Computed values

YCoO3 [R-3c] by AM05 (remark: doubtful: the gap is so narrow that the bands may be crossed or inverted) => theoretical bandgap energy 0.14 eV